Calculated properties

pair of neutral P and Kr atoms in vacuum, spin-polarized (unrestricted), lowest state found; scalar-relativistic ωB97M-V (remark: unlike r2SCAN's); difference between the numbers of majority- and minority-spin electrons at 0.9 Å: 1; difference between the numbers of majority- and minority-spin electrons at 2.4 Å: 1
an isolated pair of neutral Ni and Mo atoms, lowest electronic state found, spin-unrestricted; scalar-relativistic CCSD(T) (remark: unlike r2SCAN's); difference between the numbers of majority- and minority-spin electrons at 2.2 Å: 6